Crystal & Symmetry & Method & Remark & Result \\
\hline
Nb$_{5}$AlAs$_{2}$ & I4/mcm, no. 140 & r²SCAN & - & bulk modulus 186 GPa \\
Ti$_{3}$Ir$_{2}$CuGa$_{2}$Al & Amm2, no. 38 & r²SCAN & - & copper electric field gradient (V$_{zz}$) 1.90 ×10²¹ V/m²; asymmetry parameter η of the Cu EFG tensor 0.33; magnitude of the Cu quadrupole coupling constant 10.1 MHz; position of the highest-frequency peak in the copper NQR spectrum 5.13 MHz; gallium electric field gradient (V$_{zz}$) 6.21 ×10²¹ V/m²; asymmetry parameter η of the Ga EFG tensor 0.64 \\
Ca$_{2}$RhCu$_{3}$Ge$_{4}$ & P$\bar{4}$m2, no. 115 & r²SCAN & - & intensity reflection coefficient at 450 nm 41 %; intensity reflection coefficient at 550 nm 59 %; intensity reflection coefficient at 633 nm 69 %; intensity reflection coefficient at 650 nm 71 % \\
Ba3Au4Ga2 & C2/m & r²SCAN & - & number of electrons in occupied 5p states per Ba atom 6.0; occupied Ba 5p band center relative to the Fermi level -13.83 eV; number of electrons in occupied 5d states per Au atom 9.7; occupied Au 5d band center relative to the Fermi level -4.60 eV; number of electrons in occupied 4s states per Ga atom 1.6; occupied Ga 4s band center relative to the Fermi level -6.13 eV \\
Pd$_{3}$Se$_{8}$ & R$\bar{3}$, no. 148 & r²SCAN & - & ε$_{2}$ at 0.5 eV excluding the intraband (Drude) term 42; ε$_{2}$ at 0.75 eV excluding the intraband (Drude) term 27; ε$_{2}$ at 1 eV excluding the intraband (Drude) term 16; ε$_{2}$ at 1.25 eV excluding the intraband (Drude) term 15; ε$_{2}$ at 1.5 eV excluding the intraband (Drude) term 14; ε$_{2}$ at 2 eV excluding the intraband (Drude) term 12 \\
CaNiSi$_{3}$ & I4mm, no. 107 & r²SCAN & - & plasma frequency ω$_{p}$ 4.80 eV; root-mean-square Fermi velocity 7.23 ×10⁵ m/s; ρ·λ 16.1 ×10⁻¹⁶ Ω m²; ω$_{p}$,min 3.92 eV; largest principal value of ω$_{p}$ 5.18 eV; ρλ along the most favorable axis 14.6 ×10⁻¹⁶ Ω m² \\
C$_{16}$H$_{14}$N$_{2}$O$_{4}$Pb & C2/c, no. 15 & r2SCAN+rVV10 & - & formation enthalpy -0.28 eV per atom \\
Nb$_{12}$RhPt$_{3}$ & Pmmm, no. 47 & r²SCAN & metallic, and in good metals electrons carry most of the heat & B/G ratio 2.42; longitudinal speed of sound 5.54 km s⁻¹; v$_{t}$ 2.86 km s⁻¹; Debye sound velocity v$_{D}$ 3.20 km s⁻¹; Debye temp. 369 K; minimum phonon thermal conductivity 0.94 W/m·K \\